{"compound": "MnRh4AuGa2", "space_group": "P4/mmm", "method": "PBEsol+DMFT", "largest lasting moment of a d shell in the paramagnet [μB]": 3.362, "largest instantaneous moment of a d shell [μB]": 3.581}
{"compound": "Fe2Co3Ga(10-10)", "space_group": "P-3m1", "system": "3.4 Å thick film", "method": "PBEsol", "magnetic moment [μB/atom]": 1.61}
{"compound": "La2Ni2Au", "space_group": "Cmmm", "system": "Ba_La, doped with 25% barium", "method": "LDA", "density of states within about 0.4 eV of the Fermi level [states/eV per atom]": 0.769}
{"compound": "full-Heusler TiPd2Sn(1 1 0)", "system": "9.0 Å thick film", "method": "r2SCAN", "work function [eV]": 4.41}
{"compound": "Ga2Al4N5P", "space_group": "P3m1", "system": "N_i (q = 0), 36-atom supercell", "method": "BLYP", "density of states within about 0.4 eV of the Fermi level [states/eV per atom]": 0.082}
{"compound": "La2Ni3ZnSi4", "space_group": "P-4m2", "system": "Si_i (q = 0), 30-atom simulation cell, with respect to the elemental phases", "method": "HSE06", "remark": "doubtful: it includes the strain energy of another functional's geometry", "formation energy [eV]": 1.50}
{"compound": "Hf2TiN(0 1 0)", "space_group": "Immm", "system": "6.1 Å thick film", "method": "r2SCAN", "density of states within about 0.2 eV of the Fermi level [states/eV per atom]": 0.697}
{"compound": "NaCuAgPS4", "space_group": "I-4", "method": "PET-OMat-S (machine-learned potential)", "formation energy [eV/atom]": -0.47}
{"compound": "WRu3(1 0 0)", "space_group": "I4/mmm", "system": "9.5 Å thick film", "method": "r2SCAN", "mean distance to the nearest neighbour [Å]": 2.612, "distance between the film's outermost nuclei [Å]": 7.710, "shortest distance between two atoms [Å]": 2.560}
{"compound": "Ga7As4Sb3", "space_group": "P1", "system": "Se substituting for Sb (site 1 of 3), 1 in 6", "method": "PET-MAD-S 1.6 (machine-learned potential)", "substitution energy [eV]": -0.40}
{"compound": "NiIr2Si2", "space_group": "C2/m", "method": "LDA", "density of states within about 0.4 eV of the Fermi level [states/eV per atom]": 0.455}
{"compound": "InGeTe", "space_group": "R-3m", "system": "sheet, 2 layers", "method": "r²SCAN+rVV10", "ionization potential [eV]": 5.05}